DFT results

BiInSb₂Te₆ in No. 1, Vac_Te× defect (site 3 of 6), 30-atom cell, μi = μi(pure element) / rVV10 / ΔEf: 1.50 eV
TiHg₂Cd in No. 123, Vac_Cd× defect, 32-atom cell, μi = μi(pure element) / SOGGA (remark: doubtful: it includes the strain energy of another functional's geometry) / ΔEf: 1.38 eV
In₆SSe₈ in No. 8, Vac_In× defect (site 2 of 6), 45-atom cell, μi = μi(pure element) / r²SCAN+D3(BJ) (remark: doubtful: the cells may differ in a second way, such as a distortion that only some of them made, so their differences needn't come from the stated change) / ΔEf: 3.91 eV
Rh₂AsBi in No. 14, Vac_As× defect, 32-atom cell, μi = μi(pure element) / PBEsol / ΔEf: 2.66 eV
RhPd₂Cu₅ in No. 139, Rh_Pd× defect, 32-atom cell, μi = μi(pure element) / r2SCAN / ΔEf: 0.59 eV
Cs2KIrH6 in Fm-3m, neutral Cs vacancy, 40-atom cell, from the pure elements / vdW-DF2 / ΔEf: 3.02 eV
ZrFe₅Ga₇ in No. 5, Vac_Ga× defect (next to 4 Fe and 6 Ga), 26-atom cell, μi = μi(pure element) / PBEsol (remark: doubtful: it relaxed to a cell whose proportions differ from the given one's by over 8%) / ΔEf: 1.38 eV
In₄Ga₃As₆Sb in No. 160, Vac_Ga× defect (next to 3 As and 1 Sb), 42-atom cell, μi = μi(pure element) / TM (remark: doubtful: it includes the strain energy of another functional's geometry) / ΔEf: 2.83 eV
Ga₃Al₅N₄P₄ in No. 6, Vac_N× defect (next to 2 Al and 2 Ga), 32-atom cell, μi = μi(pure element) / r²SCAN+D3(BJ) (remark: doubtful: it includes the strain energy of another functional's geometry) / ΔEf: 3.32 eV
orthorhombic perovskite barium plumbate, Cuᵢ× defect, 30-atom cell, μi = μi(pure element) / PET-OMAD-S (machine-learned potential) / ΔEf: 1.39 eV
SnGe₆Si₉ in No. 6, Hᵢ× defect, 32-atom cell, μi = μi(pure element) / r2SCAN / ΔEf: 1.63 eV
Hf₅Ga₂Sb in No. 69, Sb_Ga× defect, 32-atom cell, μi = μi(pure element) / PBEsol / ΔEf: -0.31 eV
Ti₃TaWC₅ in No. 160, Vac_Ta× defect, 40-atom cell, μi = μi(pure element) / r²SCAN+rVV10+SOC (remark: doubtful: it includes the strain energy of another functional's geometry) / ΔEf: 6.62 eV
Ba3Se2Po in P-3m1, neutral H interstitial, 24-atom cell, from the pure elements / r2SCAN / ΔEf: 1.68 eV
HfTaTi₂Se₈ in No. 8, Vac_Se× defect (site 4 of 8), 36-atom cell, μi = μi(pure element) / rVV10 / ΔEf: 2.22 eV
Rh₃NiAl₄ in No. 123, Rh_Al× defect (8-fold site), 32-atom cell, μi = μi(pure element) / LDA (remark: doubtful: it includes the strain energy of another functional's geometry) / ΔEf: 2.98 eV